Calculated properties

We ran r2SCAN on trigonal GaAu₆Ca₂ (P-3m1, #164) and found that its spectral reflectance R(λ) at 450 nm is 67 %, its spectral reflectance R(λ) at 550 nm is 72 %, its spectral reflectance R(λ) at 633 nm is 76 % and its spectral reflectance R(λ) at 650 nm is 76 %.
When monoclinic Rh₂Mg₃Sr₂ (C2/m, #12) is calculated with r2SCAN, the spectral reflectance R(λ) at 450 nm is 53 %, the spectral reflectance R(λ) at 550 nm is 55 %, the spectral reflectance R(λ) at 633 nm is 58 % and the spectral reflectance R(λ) at 650 nm is 59 %.
We ran r2SCAN on orthorhombic RuTa₂Zr (Immm, #71) and found that its spectral reflectance R(λ) at 450 nm is 60 %, its spectral reflectance R(λ) at 550 nm is 60 %, its spectral reflectance R(λ) at 633 nm is 61 % and its spectral reflectance R(λ) at 650 nm is 61 %.
We ran r2SCAN on tetragonal GaIr₂Ti₃ (P4/mmm, #123) and found that its spectral reflectance R(λ) at 450 nm is 56 %, its spectral reflectance R(λ) at 550 nm is 56 %, its spectral reflectance R(λ) at 633 nm is 53 % and its spectral reflectance R(λ) at 650 nm is 53 %.